Simulation summary

[PBEsol on HSE06 geometries] GaN, interstitial iridium, charge 0, spin 1/2, about Cs symmetry, nucleus: Ga with 2 N at 1.85 to 1.88 Å and 1 Ir at 2.21 Å, 2.21 Å from the atom with the most spin: ⁶⁹Ga quadrupole coupling constant = 117 MHz, Voronoi atomic spin population ρ = -0.004 electrons
[HSE06] β-Ga2O3, gallium-site technetium, charge +3, spin 1/2, on the Ga site with 4 O at a mean 1.84 Å, about Cs symmetry, nucleus: Ga with 6 O at 1.87 to 2.18 Å, 3.35 Å from the atom with the most spin: ⁶⁹Ga quadrupole coupling constant = 8.51 MHz, asymmetry parameter η = 0.87, Voronoi atomic spin population ρ = 0.002 electrons, s-orbital spin population in the atom's PAW sphere = 0.001 electrons, p-projected spin magnetization within the atom's PAW sphere = 0.001 electrons, integrated d spin density inside the atomic PAW sphere = 0.001 electrons